DFT results

compound; symmetry; system; functional; remark; result
zeta-diniobium pentoxide; -; point defect Bi_{Nb}; r2SCAN meta-GGA; this charge state isn't settled; "Bi–O nearest-neighbour bond length for charge +2 2.01 Å; Bi off-site displacement, q = +2 0.21 Å"
rutile germanium(IV) oxide; P42/mnm; point defect Bi_{Ge}; r2SCAN meta-GGA; -; "Bi–O nearest-neighbour bond length for charge 0 2.10 Å; Bi off-site displacement, q = 0 0.00 Å; Bi–O nearest-neighbour bond length for charge -1 2.15 Å; Bi off-site displacement, q = -1 0.19 Å"